hexagonal LaPdP in P63/mmc, no. 194, structure optimized with r2SCAN by HSE06 + Boltzmann transport with a constant relaxation time (remark: the same calculation in r2SCAN missed its lab check on Hall coefficients for a constant mean free path; the mean Hall coefficient's sign depends on the scattering that is assumed; so anisotropic that a polycrystal's value can lie far from the mean) -> ordinary weak-field Hall coefficient at 295 K (negative if electron-like) (field along a) 65.0 ×10⁻¹⁰ m³/C, ordinary weak-field Hall coefficient at 295 K (negative if electron-like) (field along c) 70.7 ×10⁻¹⁰ m³/C, ordinary weak-field Hall coefficient at 295 K (negative if electron-like) (averaged over directions) 66.9 ×10⁻¹⁰ m³/C
orthorhombic Ba in Cmcm, no. 63, geometry optimized at the r²SCAN level, axis convention a < c < b by PBEsol + Boltzmann transport with a constant mean free path (remark: the same calculation in r2SCAN missed its lab check; the structure isn't fully relaxed; the lattice has imaginary phonons at 295 K in one or more functionals) -> ordinary weak-field Hall coefficient at 295 K (negative if electron-like) (field along a) 0.872 ×10⁻¹⁰ m³/C, ordinary weak-field Hall coefficient at 295 K (negative if electron-like) (field along b) 8.79 ×10⁻¹⁰ m³/C, ordinary weak-field Hall coefficient at 295 K (negative if electron-like) (field along c) 26.1 ×10⁻¹⁰ m³/C, ordinary weak-field Hall coefficient at 295 K (negative if electron-like) (averaged over directions) 11.9 ×10⁻¹⁰ m³/C
hexagonal YHg3 in P63/mmc, no. 194, structure optimized with r2SCAN by LAK + Boltzmann transport with a constant mean free path (remark: the same calculation in r2SCAN missed its lab check; the mean Hall coefficient's sign depends on the scattering that is assumed) -> ordinary weak-field Hall coefficient at 295 K (negative if electron-like) (field along a) -1.21 ×10⁻¹⁰ m³/C, ordinary weak-field Hall coefficient at 295 K (negative if electron-like) (field along c) 2.92 ×10⁻¹⁰ m³/C, ordinary weak-field Hall coefficient at 295 K (negative if electron-like) (averaged over directions) 0.164 ×10⁻¹⁰ m³/C
hexagonal BaPd5 in P6/mmm, no. 191, structure optimized with r2SCAN by r²SCAN with spin–orbit coupling + Boltzmann transport with a constant relaxation time (remark: the same calculation in r2SCAN missed its lab check on Hall coefficients for a constant mean free path; a component's sign depends on the scattering that is assumed) -> ordinary weak-field Hall coefficient at 295 K (negative if electron-like) (field along a) -1.09 ×10⁻¹⁰ m³/C, ordinary weak-field Hall coefficient at 295 K (negative if electron-like) (field along c) 1.79 ×10⁻¹⁰ m³/C, ordinary weak-field Hall coefficient at 295 K (negative if electron-like) (averaged over directions) -0.133 ×10⁻¹⁰ m³/C
hexagonal Sc5Pt9Si7 in P-6, no. 174, structure optimized with r2SCAN by r²SCAN with spin–orbit coupling + Boltzmann transport with a constant relaxation time (remark: the same calculation in r2SCAN missed its lab check on Hall coefficients for a constant mean free path; so anisotropic that a polycrystal's value can lie far from the mean) -> ordinary weak-field Hall coefficient at 295 K (negative if electron-like) (field along a) 24.4 ×10⁻¹⁰ m³/C, ordinary weak-field Hall coefficient at 295 K (negative if electron-like) (field along c) -25.0 ×10⁻¹⁰ m³/C, ordinary weak-field Hall coefficient at 295 K (negative if electron-like) (averaged over directions) 7.91 ×10⁻¹⁰ m³/C
hexagonal Li2CuP in P63/mmc, no. 194, structure optimized with r2SCAN by LAK + Boltzmann transport with a constant mean free path (remark: the same calculation in r2SCAN missed its lab check; so anisotropic that a polycrystal's value can lie far from the mean) -> ordinary weak-field Hall coefficient at 295 K (negative if electron-like) (field along a) -28.3 ×10⁻¹⁰ m³/C, ordinary weak-field Hall coefficient at 295 K (negative if electron-like) (field along c) 43.9 ×10⁻¹⁰ m³/C, ordinary weak-field Hall coefficient at 295 K (negative if electron-like) (averaged over directions) -4.24 ×10⁻¹⁰ m³/C
hexagonal Hf5NiSb3 in P63/mcm, no. 193, structure optimized with r2SCAN by r²SCAN + Boltzmann transport with a constant mean free path (remark: this method missed its lab check; the mean Hall coefficient's sign depends on the scattering that is assumed; so anisotropic that a polycrystal's value can lie far from the mean) -> ordinary weak-field Hall coefficient at 295 K (negative if electron-like) (field along a) 3.55 ×10⁻¹⁰ m³/C, ordinary weak-field Hall coefficient at 295 K (negative if electron-like) (field along c) 1.32 ×10⁻¹⁰ m³/C, ordinary weak-field Hall coefficient at 295 K (negative if electron-like) (averaged over directions) 2.81 ×10⁻¹⁰ m³/C
cubic LiAg2Al in Fm-3m, no. 225, structure optimized with r2SCAN by r²SCAN with spin–orbit coupling + Boltzmann transport with a constant mean free path (remark: the same calculation in r2SCAN missed its lab check) -> ordinary weak-field Hall coefficient at 295 K (negative if electron-like) 0.592 ×10⁻¹⁰ m³/C